Computed values

compound; symmetry; system; method; remark; CBM effective mass [m0]; experiment
trigonal Sc2Ge2Te5; P-3m1; -; GLLB-SC; -; 0.49; -
cubic Li2BiNbO6; Fm-3m; fixed Li2TaNbO6 cell; revTPSS; -; 0.28; -
monoclinic LaScTa2O8; C2; -; GGA-PBE; -; 1.47; -
zinc-blende gallium phosphide; F-43m; -2% strain applied along the [110] axis; r2SCAN meta-GGA; -; 0.31; unstrained GaP (F-43m): electron mass = 0.35 m_e (298 K)
trigonal ordered Hg0.25Zn0.75Se; P3m1; -; PBE+D3; doubtful: the gap is so narrow that the bands may be inverted; 0.05; -
Rh2O3(II)-type alumina; -; -; GGA-PBE; -; 0.36; -
rhombohedral SnGeCO; R3m; -; revPBE; -; 0.25; -
orthorhombic HfWO5; Pmn21; -; GGA-PBE; -; 0.82; -